DFT results

HCHO adsorbed on Si/Ti-terminated C54-TiSi2(131) (axes a < b < c) by detailed balance with unit sticking on r²SCAN+rVV10//rev-vdW-DF2 (remark: the same calculation in rev-vdW-DF2 missed its lab check on binding energies) => log10(k_des/s⁻¹) at 200 °C -8.1, log10(k_des/s⁻¹) at 300 °C -3.7, log10(k_des/s⁻¹) at 400 °C -0.6
SiCl2 on Mo(110) by detailed balance with unit sticking on optB88-vdW//rev-vdW-DF2 (remark: the same calculation in rev-vdW-DF2 missed its lab check on binding energies) => log10(k_des/s⁻¹) at 200 °C -14.0, log10(k_des/s⁻¹) at 300 °C -8.7, log10(k_des/s⁻¹) at 400 °C -5.0
NH3 on MnP-type RhSi(011), Si-terminated, in the b < a < c axis setting by detailed balance with unit sticking on r²SCAN+rVV10//rev-vdW-DF2 (remark: the same calculation in rev-vdW-DF2 missed its lab check on binding energies) => log10(k_des/s⁻¹) at 200 °C 2.6, log10(k_des/s⁻¹) at 300 °C 4.8, log10(k_des/s⁻¹) at 400 °C 6.3
C2H2 on the N/Ti-terminated (100) surface of TiN by detailed balance with unit sticking on optB88-vdW//rev-vdW-DF2 (remark: the same calculation in rev-vdW-DF2 missed its lab check on binding energies) => log10(k_des/s⁻¹) at 200 °C 10.2, log10(k_des/s⁻¹) at 300 °C 11.3, log10(k_des/s⁻¹) at 400 °C 12.1